Calculated properties

BeHfMg15Si15As24P8 [P1], (12-2) facet | r²SCAN | surface energy 0.78 J/m²
ZnS2H2 [Fdd2] | HSE | calculated bandgap 4.28 eV
Ba2Th2ScSb3S2 [I4/mmm] | r2SCAN+rVV10 | magnetic moment 0.00 μB/atom
Hf2MgLi2N4 [R-3m] | r²SCAN | crystallographic density Dx 7.96 g cm⁻³ | cohesive energy (E_coh) 5.60 eV/atom
Pt2Ti4C3 [P-3m1] | r²SCAN | bulk modulus 224 GPa
NbSnO3F [Pna21], (001) facet | r²SCAN | surface energy 0.54 J/m²
As12SeS8 [P-1] | r2SCAN+D4 | shear modulus μ 6 GPa | Young's modulus 14 GPa
Tl2Ge7S8 [P21/c] | vdW-DF3-opt2 | crystallographic density Dx 5.03 g cm⁻³ | energy above the convex hull of competing phases 36 meV atom⁻¹
Pd10Ni8Ti4ScLu [P4/mmm], neutral Ti-site vacancy (V_{Ti}) | r²SCAN | change in net magnetic moment per vacancy 1.55 μB
PtSc12Ga3O24 [P-1] | HSE | enthalpy of formation -3.16 eV/atom
Al3CuLu2 [R-3m] | r²SCAN | crystallographic density Dx 7.53 g cm⁻³ | energy above the convex hull of competing phases 17 meV atom⁻¹ | cohesive energy (E_coh) 4.39 eV/atom | total DOS at the Fermi energy 0.52 per eV per atom
TaO2F [P6/mmm] | r²SCAN | shear modulus μ 40 GPa | Young's modulus 104 GPa
SnTiCr7Zn23N32 [Cm] | HSE | crystallographic density Dx 5.57 g cm⁻³ | energy above the convex hull of competing phases 186 meV atom⁻¹
GaSiS [R-3m] | r2SCAN+rVV10 | bulk modulus 44 GPa
beta-stannous selenide | HSE | calculated bandgap 0.48 eV [experimental value: SnSe (orthorhombic, Pnma): band gap 0.9 eV]
Ta4Er3Ho3B20 [Cmmm] | r2SCAN+rVV10 | average volume per atom 10.4 Å3/atom